Formula, Symmetry, Case, Method, Remark, Result
In5Ga3Se7S, P1, "cadmium-on-gallium substitution (site 2 of 3), site fraction 1/6", PBEsol0, doubtful, M_tot per cell 0.500 μ_B; largest single-site spin moment (m_max) 0.056 μ_B
Ga8Se5S3, P3m1, "Sn substituting for Ga (site 2 of 8), 1 in 24", LDA, doubtful, M_tot per cell 0.001 μ_B; largest single-site spin moment (m_max) 0.000 μ_B
Sr2CaSnTe4, P2/m, "aluminum-on-tin substitution, site fraction 1/4", PBEsol+SOC, -, M_tot per cell 0.991 μ_B; largest single-site spin moment (m_max) 0.176 μ_B; magnitude of the largest atomic orbital magnetic moment 0.004 μ_B
Mg4Zn3O7, R3m, "silver-on-magnesium substitution (site 3 of 4), doped with 25% silver", r2SCAN, -, M_tot per cell 1 μ_B; largest single-site spin moment (m_max) 0.374 μ_B
SnF3, C2/c, "O substituting for F (site 1 of 3), 1 in 36", WC, -, M_tot per cell 1 μ_B; largest single-site spin moment (m_max) 0.370 μ_B
BiSb2GaSe6, -, "cadmium-on-gallium substitution in a sheet, site fraction 1/4", PBEsol, doubtful, M_tot per cell 0.355 μ_B; largest single-site spin moment (m_max) 0.033 μ_B
Al7P4As3, C2, "tin-on-phosphorus substitution (site 2 of 2), site fraction 1/8", LMBJ, -, M_tot per cell 1 μ_B; largest single-site spin moment (m_max) 0.261 μ_B
beta-tellurium(VI) oxide, -, "ruthenium-on-tellurium substitution, site fraction 1/8", r2SCAN, -, M_tot per cell 2.001 μ_B; largest single-site spin moment (m_max) 1.259 μ_B
Ga2Se2Te, I41md, "mercury-on-gallium substitution, site fraction 1/16", PBEsol, doubtful, M_tot per cell 0.189 μ_B; largest single-site spin moment (m_max) 0.032 μ_B
t-hafnium dioxide, -, "vanadium-on-hafnium substitution, doped with 12.5% vanadium", TASK, -, M_tot per cell 1 μ_B; largest single-site spin moment (m_max) 1.049 μ_B
CaAl2SiO6, Cc, "Ni substituting for Al (6-fold site), 1 in 8", r2SCAN, -, M_tot per cell 3 μ_B; largest single-site spin moment (m_max) 2.014 μ_B
Ba2AgO6I, R-3, "selenium-on-iodine substitution, site fraction 1/4", PBEsol, doubtful, M_tot per cell 0.257 μ_B; largest single-site spin moment (m_max) 0.082 μ_B
MnFe2Al, I4/mmm, "W substituting for Fe, 1 in 16", r2SCAN, "doubtful: the moment doesn't fit the electron count, so bands are partly filled on this k-mesh", M_tot per cell 15.76 μ_B; largest single-site spin moment (m_max) 3.243 μ_B
NaLa2RuO6, P21/c, "Ca substituting for Na, 1 in 4", PBEsol, not the ground state, M_tot per cell 11 μ_B; largest single-site spin moment (m_max) 1.533 μ_B
RbMnCl2Br, I4/mcm, "neutral bromine vacancy defect, supercell size: 30 atoms", PBEsol, doubtful, M_tot per cell 0.000 μ_B; largest single-site spin moment (m_max) 4.229 μ_B
1T-hafnium(IV) selenide, P-3m1, "ruthenium-on-hafnium substitution, doped with 25% ruthenium", mTASK, -, M_tot per cell 2 μ_B; largest single-site spin moment (m_max) 1.349 μ_B
VNbO4, Pmma, "cobalt-on-vanadium substitution, site fraction 1/4", optB88-vdW, "doubtful: the moment doesn't fit the electron count, so bands are partly filled on this k-mesh", M_tot per cell 6.997 μ_B; largest single-site spin moment (m_max) 2.199 μ_B
Li2CoCrO4, P2/m, "nickel-on-cobalt substitution, site fraction 1/8", rMS-RPBEl, -, M_tot per cell 1.035 μ_B; largest single-site spin moment (m_max) 2.746 μ_B
Ba2ScRuO6, Fm-3m, "neutral O vacancy, 30-atom cell", r2SCAN, not the ground state, M_tot per cell 9 μ_B; largest single-site spin moment (m_max) 1.976 μ_B
Sm3InN, Pm-3m, "oxygen-on-nitrogen substitution, site fraction 1/8", HSE06, -, M_tot per cell 129.3 μ_B; largest single-site spin moment (m_max) 5.210 μ_B
InAl4BAs6, P3m1, "titanium-on-indium substitution, site fraction 1/4", r2SCAN+rVV10, "doubtful: the moment doesn't fit the electron count, so bands are partly filled on this k-mesh", M_tot per cell 0.778 μ_B; largest single-site spin moment (m_max) 0.630 μ_B
1T-TiS2, P-3m1, "Mo substituting for Ti, 1 in 9", r2SCAN, -, M_tot per cell 2.025 μ_B; largest single-site spin moment (m_max) 1.235 μ_B
dimagnesium silicate, Cmc21, "tantalum-on-magnesium substitution (4-fold site), site fraction 1/12", TASK, -, M_tot per cell 0.994 μ_B; largest single-site spin moment (m_max) 0.795 μ_B
MoBiF6, R-3, "lead-on-bismuth substitution, site fraction 1/4", r2SCAN+rVV10, -, M_tot per cell 11 μ_B; largest single-site spin moment (m_max) 1.965 μ_B
Cs5F4Cl, C2/m, "neutral interstitial hydrogen, supercell size: 30 atoms", r2SCAN0, doubtful, M_tot per cell 1 μ_B
Ba2SiO2S2, P21/m, "arsenic-on-sulfur substitution (5-fold site), site fraction 1/8", LDA, -, M_tot per cell 1 μ_B; largest single-site spin moment (m_max) 0.317 μ_B
Ca3MgO4, Pmmm, "lithium-on-magnesium substitution, site fraction 1/4", PBEsol, doubtful, M_tot per cell 0.447 μ_B; largest single-site spin moment (m_max) 0.039 μ_B
Hf3SiO8, P-43m, "bismuth-on-silicon substitution, site fraction 1/4", PBEsol, -, M_tot per cell 1 μ_B; largest single-site spin moment (m_max) 0.159 μ_B
powellite (calcium molybdenum oxide), -, "iridium-on-calcium substitution, site fraction 1/8", PBEsol, -, M_tot per cell 3 μ_B; largest single-site spin moment (m_max) 1.939 μ_B
Ba2Ag2Se3, P-1, "neutral silver-on-selenium antisite (4-fold site), supercell size: 28 atoms", r2SCAN, -, M_tot per cell 1 μ_B; largest single-site spin moment (m_max) 0.077 μ_B
V2WMoTe8, P3m1, "chromium-on-molybdenum substitution, site fraction 1/4", r2SCAN, doubtful, M_tot per cell 8 μ_B; largest single-site spin moment (m_max) 2.491 μ_B
M'-gadolinium orthotantalate, -, "carbon-on-oxygen substitution (4-fold site), site fraction 1/16", r2SCAN, -, M_tot per cell 28 μ_B; largest single-site spin moment (m_max) 6.751 μ_B